Calculated properties

compound, case, method, remark, result
"SiHCl3/C54-TiSi2(111) (Si termination, Br precoverage 8.8 nm⁻²)", surface cell area 1.36 nm², rev-vdW-DF2, the surface itself rearranges; the layer has a lower arrangement that the search missed; the search may have missed a lower arrangement of the layer; may include a further rebuilding of the surface; the layer is metastable, longest Cl–Si bond in the adsorbed species 2.05 Å; d_Si–H of the adsorbed species 1.48 Å
"SiHCl3 adsorbed on (100)-oriented, Co/Si-terminated CoSi after prior adsorption of 8.5 Cl atoms per nm²", surface cell area 1.17 nm², rev-vdW-DF2, the surface itself rearranges, longest Cl–Si bond in the adsorbed species 2.05 Å; d_Si–H of the adsorbed species 1.47 Å
Si2Cl6 adsorbed on Si-terminated tetragonal MoSi2(112) precovered with 3.2 PF3 per nm², 1.24 nm² cell, rev-vdW-DF2, an adsorbed state may be short-lived, longest Cl–Si bond in the adsorbed species 2.06 Å; intra-adsorbate Si–Si bond length 2.35 Å